First-principles data

Si vacancy near the SiO2 interface on both polar faces of 4H-SiC (model 4), in 4H-SiC, 6.4 Å from C-face SiO2/4H-SiC(000-1) interface 2, site coordinated by 4 C by DFT-HSE06 (remark: one site in one model) => net spin moment, q = -4 0.00 μ_B, minimum carbon–carbon separation across the vacancy in the -4 charge state 3.32 angstrom